Computed values

Q: What does r2SCAN meta-GGA give for the (10-1) monoclinic NiHf₃Si₃ surface in C2/m, #12 (NM calculation)?
A: The work function is 3.7 eV.

Task: estimate the r2SCAN meta-GGA result for the (01-12) rhombohedral Tl₂Zr₅C₃ surface in R-3m, #166.
Answer: work function 3.6 eV